Computed values

crystal	space group	system	method	remark	result
Fr₂ThAt₆	Fm3̄m	Se_At, 1 in 24	DFT-r2SCAN	-	calculated largest gap near E_F 2.918 eV; calculated gap between the highest occupied and lowest unoccupied levels 0.000 eV
KCr₃S₅	C2/m	-	DFT-HSE06	not the ground state	calculated largest gap near E_F 1.738 eV; calculated gap between the highest occupied and lowest unoccupied levels 1.738 eV; largest on-site spin moment 3.000 μB
Cd4Zn2Se5Te	Cm	-	rev-vdW-DF2	-	calculated largest gap near E_F 0.476 eV; calculated gap between the highest occupied and lowest unoccupied levels 0.476 eV
GeSi₅	P6̄m2	-	DD-RSH-CAM	-	calculated largest gap near E_F 0.836 eV; calculated gap between the highest occupied and lowest unoccupied levels 0.836 eV
GaAl₂N₂P	P1	Sc_Al (site 3 of 4), 1 in 8	DFT-HSE06	-	calculated largest gap near E_F 1.068 eV; calculated gap between the highest occupied and lowest unoccupied levels 1.068 eV
K₄Zr₅O₁₂	P3̄m1	-	WC	-	calculated largest gap near E_F 3.221 eV; calculated gap between the highest occupied and lowest unoccupied levels 3.221 eV
Cd₂Hg₃Zn₂Te₇	P1	Ga_Hg (site 3 of 3), 1 in 6	DFT-r2SCAN	-	calculated largest gap near E_F 0.402 eV; calculated gap between the highest occupied and lowest unoccupied levels 0.000 eV
CdHg3ZnS5	Cm	neutral H interstitial, 30-atom cell	DFT-HSE06	-	calculated largest gap near E_F 0.651 eV; calculated gap between the highest occupied and lowest unoccupied levels 0.000 eV